When Nb5W3 [P4/mmm] is calculated with PBEsol, the wavenumber of the lowest-lying optical phonon at the Brillouin zone centre (negative if imaginary) is 48.61 cm^-1.

When the Fe7Co(11-20) surface [#187] (6.1-Å-thick slab) is calculated with r2SCAN (remark: doubtful: this method may have relaxed the cell to another structure than the given one), the surface energy is -0.74 J/m2.

When the La2Pd3Zn6(10-10) surface [#189] (13.2-Å-thick slab) is calculated with PET-OMat-S (machine-learned potential), the surface energy is 0.90 J/m2.

When a neutral C vacancy (site 2 of 4) in Ge2Si3C2 [Cm] (42-atom cell, from the pure elements) is calculated with LDA (remark: doubtful: it includes the strain energy of another functional's geometry), the defect formation enthalpy ΔHf is -0.45 eV.

When In substituting for Ir in IrSn2 [Fm-3m] (1 in 8) is calculated with HSE06, the electronic density of states near the Fermi level (within about 0.4 eV) is 0.279 states/eV per atom.

We ran rVV10 on TiMoSe4 [Cm] and found that its average volume per atom is 21.7 A^3/atom.

When a neutral Cu vacancy (4-fold site) in covellite CuS [P63/mmc] (36-atom cell) is calculated with TM, the electronic density of states near the Fermi level (within about 0.4 eV) is 0.385 states/eV per atom.

When Mg4AgIn5 [#123] is calculated with HSE03, the calculated bandgap energy is 0.00 eV.